harmonic transition-state theory on r2SCAN+rVV10//rev-vdW-DF2 predicts that the reaction cyclo[C(CH3)CH2CH2CH2CH2]* → cyclo[C(CH3)CH2CH2CH2CH]* + H* on Si-terminated ZrSi2(021) (axes c < a < b) (remark: the same calculation in rev-vdW-DF2 missed its lab check on barriers) has a log10 of the forward rate constant in s⁻¹ (200 °C) of -1.1, a log10 of the forward rate constant in s⁻¹ (300 °C) of 1.2, a log10 of the forward rate constant in s⁻¹ (400 °C) of 2.9 and a log10 of the backward rate constant in s⁻¹ (300 °C, per site at unit coverages) of 0.3.